Simulation summary

We ran PET-OMat-S (machine-learned potential) on GaSc3 (I4/mmm) (remark: doubtful: the cell is unstable against strain in DFT) and found that its single-crystal elastic constant C11 is 14.14 GPa, its single-crystal elastic constant C12 is 115.9 GPa, its single-crystal elastic constant C13 is 48.61 GPa, its single-crystal elastic constant C33 is 71.95 GPa and its single-crystal elastic constant C44 is 33.42 GPa.
When Al2PdZr2 (P4/mbm) is calculated with DFT (PBEsol) (remark: doubtful: the cell is unstable against strain in DFT), the single-crystal elastic constant C11 is 14.10 GPa, the single-crystal elastic constant C12 is 288.8 GPa, the single-crystal elastic constant C13 is 89.95 GPa, the single-crystal elastic constant C33 is 186.0 GPa and the single-crystal elastic constant C44 is 97.45 GPa.
We ran MACE-MPA-0 (machine-learned potential) on MgSrO2 (P4/nmm) (remark: doubtful: the cell is unstable against strain in DFT) and found that its single-crystal elastic constant C11 is -951.2 GPa, its single-crystal elastic constant C12 is 1219 GPa, its single-crystal elastic constant C13 is 30.50 GPa, its single-crystal elastic constant C33 is 170.4 GPa and its single-crystal elastic constant C44 is 41.93 GPa.
When FeMn2Ge (F-43m) is calculated with HSE06 hybrid DFT (remark: doubtful), the single-crystal elastic constant C11 is -24.71 GPa, the single-crystal elastic constant C12 is 86.12 GPa and the single-crystal elastic constant C44 is -68.44 GPa.
When Ba3OTe2 (P-3m1) is calculated with DFT (PBEsol) (remark: doubtful: the cell is unstable against strain in DFT), the single-crystal elastic constant C11 is 40.25 GPa, the single-crystal elastic constant C12 is 46.03 GPa, the single-crystal elastic constant C13 is 28.20 GPa, the single-crystal elastic constant C33 is 62.68 GPa and the single-crystal elastic constant C44 is 28.41 GPa.
We ran DFT (PBEsol) on Ti2NbC2 (R-3m) (remark: doubtful: the cell is unstable against strain in DFT) and found that its single-crystal elastic constant C11 is 384.6 GPa, its single-crystal elastic constant C12 is 91.49 GPa, its single-crystal elastic constant C13 is 86.41 GPa, its single-crystal elastic constant C33 is 320.1 GPa and its single-crystal elastic constant C44 is -31.38 GPa.
When Hf2PtH2 (I4/mmm) is calculated with SevenNet-0 (machine-learned potential), the single-crystal elastic constant C11 is 174.6 GPa, the single-crystal elastic constant C12 is 150.4 GPa, the single-crystal elastic constant C13 is 156.8 GPa, the single-crystal elastic constant C33 is 233.8 GPa and the single-crystal elastic constant C44 is -15.87 GPa.
When Cu5YSb (P4/mmm) is calculated with SevenNet-0 (machine-learned potential) (remark: doubtful: the cell is unstable against strain in DFT), the single-crystal elastic constant C11 is 95.10 GPa, the single-crystal elastic constant C12 is 97.04 GPa, the single-crystal elastic constant C13 is 78.67 GPa, the single-crystal elastic constant C33 is 108.7 GPa and the single-crystal elastic constant C44 is 5.88 GPa.
When Na2Cs2OI2 (I4/mmm) is calculated with MACE-MPA-0 (machine-learned potential), the single-crystal elastic constant C11 is 24.91 GPa, the single-crystal elastic constant C12 is 20.40 GPa, the single-crystal elastic constant C13 is 2.49 GPa, the single-crystal elastic constant C33 is 17.29 GPa, the single-crystal elastic constant C44 is -0.06 GPa and the highest Gamma-point phonon wavenumber of the calculated cell is 275.3 cm⁻¹.
We ran MACE-MPA-0 (machine-learned potential) on EuIn2O4I (P4/mmm) (remark: doubtful: the cell is unstable against strain in DFT) and found that its single-crystal elastic constant C11 is 156.7 GPa, its single-crystal elastic constant C12 is 58.58 GPa, its single-crystal elastic constant C13 is 24.12 GPa, its single-crystal elastic constant C33 is 86.50 GPa and its single-crystal elastic constant C44 is -27.03 GPa.
When Cu3InPd2 (P4/mmm) is calculated with PET-OMat-S (machine-learned potential), the single-crystal elastic constant C11 is 114.1 GPa, the single-crystal elastic constant C12 is 130.7 GPa, the single-crystal elastic constant C13 is 107.5 GPa, the single-crystal elastic constant C33 is 188.4 GPa and the single-crystal elastic constant C44 is 54.73 GPa.
When Ag2CaTe2 (P-3m1) is calculated with PET-OMat-S (machine-learned potential), the single-crystal elastic constant C11 is 61.80 GPa, the single-crystal elastic constant C12 is 34.20 GPa, the single-crystal elastic constant C13 is 30.48 GPa, the single-crystal elastic constant C33 is 60.70 GPa and the single-crystal elastic constant C44 is -0.62 GPa.
When ZnCu2Mg (Fm-3m) (keeping the MgAg2Zn lattice) is calculated with PET-OMAD-S (machine-learned potential), the single-crystal elastic constant C11 is 43.78 GPa, the single-crystal elastic constant C12 is 37.20 GPa and the single-crystal elastic constant C44 is -12.96 GPa.
When SnAg2TeO6 (R3) is calculated with MACE-MPA-0 (machine-learned potential) (remark: doubtful: the cell is unstable against strain in DFT), the single-crystal elastic constant C11 is 160.7 GPa, the single-crystal elastic constant C12 is 84.31 GPa, the single-crystal elastic constant C13 is 46.13 GPa, the single-crystal elastic constant C33 is 88.85 GPa and the single-crystal elastic constant C44 is -8.30 GPa.
When Ag2BaBr8 (I422) is calculated with SevenNet-l3i5 (machine-learned potential), the single-crystal elastic constant C11 is 12.98 GPa, the single-crystal elastic constant C12 is 5.81 GPa, the single-crystal elastic constant C13 is 4.94 GPa, the single-crystal elastic constant C33 is 11.13 GPa and the single-crystal elastic constant C44 is -1.02 GPa.
When Ni2Cu2Sn (I4mm) is calculated with MACE-MPA-0 (machine-learned potential), the single-crystal elastic constant C11 is 130.5 GPa, the single-crystal elastic constant C12 is 139.7 GPa, the single-crystal elastic constant C13 is 108.5 GPa, the single-crystal elastic constant C33 is 206.9 GPa and the single-crystal elastic constant C44 is 60.29 GPa.
When Rb4OSe (P4/mmm) is calculated with DFT (PBEsol) (remark: doubtful: the cell is unstable against strain in DFT), the single-crystal elastic constant C11 is 26.89 GPa, the single-crystal elastic constant C12 is 14.95 GPa, the single-crystal elastic constant C13 is 10.32 GPa, the single-crystal elastic constant C33 is 46.92 GPa and the single-crystal elastic constant C44 is -8.25 GPa.
We ran SevenNet-l3i5 (machine-learned potential) on Al2GaAg2 (P-3m1) and found that its single-crystal elastic constant C11 is 93.47 GPa, its single-crystal elastic constant C12 is 77.52 GPa, its single-crystal elastic constant C13 is 62.57 GPa, its single-crystal elastic constant C33 is 71.05 GPa and its single-crystal elastic constant C44 is 12.46 GPa.
When ZrSi3CGe3 (R3m) is calculated with MACE-MPA-0 (machine-learned potential), the single-crystal elastic constant C11 is 126.4 GPa, the single-crystal elastic constant C12 is 68.35 GPa, the single-crystal elastic constant C13 is 55.82 GPa, the single-crystal elastic constant C33 is 130.3 GPa and the single-crystal elastic constant C44 is -0.81 GPa.
We ran MACE-MPA-0 (machine-learned potential) on TiPd2Zn3 (P4mm) and found that its single-crystal elastic constant C11 is 107.6 GPa, its single-crystal elastic constant C12 is 116.0 GPa, its single-crystal elastic constant C13 is 93.69 GPa, its single-crystal elastic constant C33 is 146.8 GPa and its single-crystal elastic constant C44 is 59.35 GPa.
We ran PET-OMat-S (machine-learned potential) on SnCuNiRh (F-43m) (remark: doubtful: the cell is unstable against strain in DFT) and found that its single-crystal elastic constant C11 is 130.5 GPa, its single-crystal elastic constant C12 is 174.7 GPa and its single-crystal elastic constant C44 is 78.86 GPa.
We ran MACE-MPA-0 (machine-learned potential) on SnAgNi (I4/mmm) and found that its single-crystal elastic constant C11 is 108.5 GPa, its single-crystal elastic constant C12 is 51.03 GPa, its single-crystal elastic constant C13 is 59.66 GPa, its single-crystal elastic constant C33 is 142.3 GPa and its single-crystal elastic constant C44 is -3.14 GPa.
When Zn2C (P-3m1) is calculated with HSE06 hybrid DFT (remark: doubtful: the cell is unstable against strain in DFT), the single-crystal elastic constant C11 is 192.4 GPa, the single-crystal elastic constant C12 is 28.31 GPa, the single-crystal elastic constant C13 is 1.93 GPa, the single-crystal elastic constant C33 is 46.59 GPa and the single-crystal elastic constant C44 is -21.80 GPa.
When Ti2CrN (R-3m) is calculated with PET-OMat-S (machine-learned potential), the single-crystal elastic constant C11 is 313.4 GPa, the single-crystal elastic constant C12 is 142.1 GPa, the single-crystal elastic constant C13 is 75.21 GPa, the single-crystal elastic constant C33 is 295.0 GPa and the single-crystal elastic constant C44 is -9.14 GPa.
We ran BEEF-vdW on GaLiSe2 (P-4m2) and found that its single-crystal elastic constant C11 is 80.33 GPa, its single-crystal elastic constant C12 is 12.27 GPa, its single-crystal elastic constant C13 is 25.75 GPa, its single-crystal elastic constant C33 is 51.48 GPa and its single-crystal elastic constant C44 is -149.1 GPa.
We ran DFT (PBEsol) on AlHfSi (P3212) (remark: doubtful: the cell is unstable against strain in DFT) and found that its single-crystal elastic constant C11 is 185.0 GPa, its single-crystal elastic constant C12 is 80.80 GPa, its single-crystal elastic constant C13 is 79.96 GPa, its single-crystal elastic constant C33 is 202.1 GPa and its single-crystal elastic constant C44 is -25.26 GPa.
We ran DFT (PBEsol) on La2Cu2GeZn (P-6m2) (remark: doubtful: the cell is unstable against strain in DFT) and found that its single-crystal elastic constant C11 is 127.9 GPa, its single-crystal elastic constant C12 is 60.08 GPa, its single-crystal elastic constant C13 is 60.43 GPa, its single-crystal elastic constant C33 is 81.32 GPa and its single-crystal elastic constant C44 is -50.57 GPa.
When In3WTe2 (I4/mmm) is calculated with DFT (PBEsol) (remark: doubtful: the cell is unstable against strain in DFT), the single-crystal elastic constant C11 is 64.66 GPa, the single-crystal elastic constant C12 is 103.4 GPa, the single-crystal elastic constant C13 is 26.49 GPa, the single-crystal elastic constant C33 is 24.38 GPa and the single-crystal elastic constant C44 is 13.76 GPa.
When La2ZnPtO6 (R-3) is calculated with MACE-MPA-0 (machine-learned potential), the single-crystal elastic constant C11 is 149.2 GPa, the single-crystal elastic constant C12 is 210.5 GPa, the single-crystal elastic constant C13 is 103.8 GPa, the single-crystal elastic constant C33 is 194.9 GPa and the single-crystal elastic constant C44 is 32.61 GPa.
We ran SevenNet-0 (machine-learned potential) on CoTi2Ge (F-43m) and found that its single-crystal elastic constant C11 is 125.9 GPa, its single-crystal elastic constant C12 is 146.5 GPa and its single-crystal elastic constant C44 is -2153 GPa.
We ran PET-OMAD-S+D3(BJ) (machine-learned potential) on In2Mg2Se3Te2 (P-3m1) and found that its single-crystal elastic constant C11 is 64.46 GPa, its single-crystal elastic constant C12 is 36.64 GPa, its single-crystal elastic constant C13 is 23.51 GPa, its single-crystal elastic constant C33 is 80.50 GPa and its single-crystal elastic constant C44 is 4.34 GPa.
We ran HSE06 hybrid DFT on AlInGe2 (P4/mmm) (remark: doubtful: it relaxed to a cell whose proportions differ from the given one's by over 8%) and found that its single-crystal elastic constant C11 is -16.27 GPa, its single-crystal elastic constant C12 is 86.12 GPa, its single-crystal elastic constant C13 is 33.88 GPa, its single-crystal elastic constant C33 is 73.39 GPa and its single-crystal elastic constant C44 is 14.48 GPa.